mBEEF gives an I dopant on a Se site in monoclinic MgAgSe₂O₆ [#12] (on 1 of 6 sublattice sites) an electronic density of states near the Fermi level (within about 0.4 eV) of 0.210 states/eV per atom.